Computed values

r2SCAN with HSE06 band edges run on alpha-Si3N4 (P31c), P on N's site, site 6c at 0.0 0.69 0.04, in the growth that favours it most finished: E_form at the VBM (q = +4) = 2.11 eV, E_form at the VBM (q = +3) = 1.74 eV, E_form at the VBM (q = +2) = 1.52 eV, E_form at the VBM (q = +1) = 1.94 eV, E_form at the VBM (q = 0) = 3.07 eV, E_form at the VBM (q = -1) = 8.59 eV